Calculations on a short-circuited SrRuO₃/BaTiO₃/SrRuO₃ (001) capacitor with a tetragonal P4mm film and RuO₂-terminated electrodes (17 cation planes thick, ending in BaO, cubic perovskite SrRuO3 strained to fit the film, abrupt single-domain model, with Sr in place of all the outermost cations at its top interface) with RPBE on r2SCAN+rVV10 geometries (remark: not checked against measurements; sensitive to spin; a band edge may be pinned at the Fermi level; such voltages were far off in lab checks, mostly with the wrong sign) yield a (φ_n^top − φ_n^bottom)/e at zero displacement field of 0.05 V.

With PBEsol on r2SCAN+rVV10 geometries, we obtain for an MFM capacitor at V = 0 (film: Pca21 Hf₀.₅Zr₀.₅O₂ (001), both electrodes: TiN (111) with Ti termination) (8 cation planes thick, ordered alloy, rock-salt TiN strained to fit the film, abrupt single-domain model, polarization counted from cubic fluorite, with 1/6 O added for each outermost cation at its top interface) (remark: not checked against measurements; sensitive to spin; such voltages were far off in lab checks, mostly with the wrong sign) a (φ_n^top − φ_n^bottom)/e at zero displacement field of 0.11 V.